At the r2SCAN meta-GGA level, an O atom (bonded to 2 Ga and 1 Zn; 3.35 Å from the defect) at an O vacancy (charge 0; the missing O was bonded to 2 Ga and 1 Zn; nearest metals Ga at 1.5 Å, Ga at 1.6 Å, Zn at 2.4 Å, Zn at 3.1 Å and Ga at 3.2 Å) in amorphous Ga-Zn oxide (Ga:Zn = 2:1) (remark: such values missed their lab check; a learned potential made the glass; the sign means little, as η is near 1) shows an oxygen-17 quadrupolar coupling C_Q of 5.42 MHz and an electric field gradient asymmetry parameter of 0.90. According to HSE06 on r2SCAN geometries, an O atom (of a hydroxyl; neighbours Zn at 1.97 Å (which has 4 O), Zn at 2.00 Å (4 O), Zn at 2.38 Å (4 O); H at 0.982 Å; 0.98 Å from the defect) at interstitial H (charge +1; as a hydroxyl; nearest metals Zn at 2.3 Å, Zn at 2.4 Å, Ga at 2.8 Å, Zn at 3.1 Å and Ga at 3.2 Å) in a-InGaZnO (In:Ga:Zn = 1:1:2) (remark: such values missed their lab check; a learned potential made the glass) has an oxygen-17 quadrupolar coupling C_Q of 5.57 MHz and an electric field gradient asymmetry parameter of 0.66.